DFT results

formula	space group	system	theory	remark	result
monoclinic Pb3Se2Te	P2/m	(110) slab, 3.8 Å slab	DFT-HSE06	-	ionisation energy 4.54 eV
orthorhombic MgO3Sn2	Pmmn	atomically thin sheet, 1L nanosheet	MGGAC	-	theoretical direct gap Eg,dir 3.300 eV
cubic CsN2V	Fd-3m	neutral point defect Vac_V, vs. pure elements, 32 atoms/cell	DFT-r2SCAN	-	formation enthalpy 12.01 eV
MgCu2Zn3O6	P31m	-	SevenNet-0 (machine-learned potential)	-	volume per atom 12.2 Å^3/atom
tetragonal Pd4Te	P-42_1c	(110) slab, 7.6 Å slab	DFT-r2SCAN	-	surface energy γ 1.19 J m⁻²
tetragonal Fe2PdPt	P4/mmm	(110) slab, 5.7 Å slab	DFT-r2SCAN	doubtful: it includes the strain energy of another functional's geometry	surface energy γ 2.09 J m⁻²
orthorhombic Hg2MgSe3	Imm2	(100) slab, 10.8 Å slab	WC	-	conduction band minimum below the vacuum level 4.65 eV
hexagonal GaLaNi	P6_3/mmc	-	MS0	doubtful: it includes the strain energy of another functional's geometry	formation energy from the elements -0.51 eV/atom